Simulation summary

crystal; symmetry; functional; remark; mh* (harmonic average over directions) [mₑ]
RbKAgAs; P21/m; r2SCAN; doubtful; 2.704